| compound | space group | system | method | remark | result | experiment |
|---|---|---|---|---|---|---|
| orthorhombic CaGe$_2$O$_5$ | - | O-site H (site 1 of 4), site fraction 1/20 | DFT (PBEsol) | - | calculated widest gap near the Fermi level 2.711 eV; calculated gap between filled and empty levels 0.095 eV | - |
| ordered Cd$_{0.875}$Zn$_{0.125}$Se$_{0.125}$Te$_{0.875}$ | Cm | - | HISS | - | calculated widest gap near the Fermi level 1.593 eV; calculated gap between filled and empty levels 1.593 eV | - |
| NaCr5Se8 | C2/m | neutral Se interstitial, 28-atom cell | N12-SX | - | calculated widest gap near the Fermi level 0.981 eV; calculated gap between filled and empty levels 0.981 eV; net spin moment of the cell 30 μB; largest spin moment on one atom 2.934 μB | - |
| Li$_2$MgGeTe$_4$ | I-4 | - | DFT (PBEsol) | - | calculated widest gap near the Fermi level 1.093 eV; calculated gap between filled and empty levels 1.093 eV | - |
| cesium manganese fluoride CsMnF$_4$ | P4/n | - | r2SCAN+rVV10 | - | calculated widest gap near the Fermi level 1.396 eV; calculated gap between filled and empty levels 1.396 eV | - |
| NaAg3HfS4 | P-43m | neutral Hf vacancy, 36-atom cell | hybrid DFT (HSE06) | - | calculated widest gap near the Fermi level 1.632 eV; calculated gap between filled and empty levels 0.000 eV; net spin moment of the cell 4 μB; largest spin moment on one atom 0.492 μB | - |
| tin tantalum niobium oxide SnTaNbO$_6$ | Cm | - | DFT (PBEsol) | - | calculated widest gap near the Fermi level 1.858 eV; calculated gap between filled and empty levels 1.858 eV | - |
| zinc-blende GaAs | F-43m | Re substituting for Ga, 1 in 16 | r2SCAN0 | - | calculated widest gap near the Fermi level 2.056 eV; calculated gap between filled and empty levels 2.056 eV | undoped GaAs (zincblende, F-43m): band gap = 1.42 eV (298 K) |
| Y$_2$GeO$_5$ | C2/c | Ge-site As, site fraction 1/4 | DD-RSH-CAM | doubtful | calculated widest gap near the Fermi level 3.850 eV | - |
| Pb5Sn3SeTe7 | R3m | Sb substituting for Te (site 5 of 7), 4.76% Sb | SCAN+rVV10 | - | calculated widest gap near the Fermi level 0.455 eV; calculated gap between filled and empty levels 0.000 eV | - |
| In4P3Sb | P1 | neutral Sb-on-P antisite (site 1 of 3), 32-atom cell | B1WC | - | calculated widest gap near the Fermi level 0.594 eV; calculated gap between filled and empty levels 0.594 eV | - |
| scheelite ZrGeO$_4$ | - | Ge-site Cu, site fraction 1/4 | hybrid DFT (HSE06) | - | calculated widest gap near the Fermi level 3.754 eV; calculated gap between filled and empty levels 1.501 eV; net spin moment of the cell 1 μB; largest spin moment on one atom 0.303 μB | - |